First-principles data

PBE gives AlGa₂LuO₆ (R3) a reciprocal of the direction-averaged inverse hole effective mass of 2.401 m_e, a Hill shear modulus of 80.53 GPa, an isotropic Young's modulus in the Voigt–Reuss–Hill (VRH) scheme of 209.6 GPa, a C11 of 328.4 GPa and a C12 of 155.0 GPa.